{"formula": "Al1 Ga1 N2", "sg": "P3m1, No. 156", "case": "neutral Al antisite on the Ga site, -2% biaxial (0001) strain, 36-atom supercell, elemental reference states", "xc": "LAK", "remark": "doubtful: it includes the strain energy of another functional's geometry", "defect formation energy [eV]": -2.02}
{"formula": "Se4 Sn1 Ti1", "sg": "P-3m1, No. 164", "case": "neutral Sn antisite on the Ti site, 24-atom cell, μ_i = μ_i(pure element)", "xc": "PET-OMAD-S (machine-learned potential)", "remark": "doubtful: it includes the strain energy of another functional's geometry", "defect formation energy [eV]": 2.50}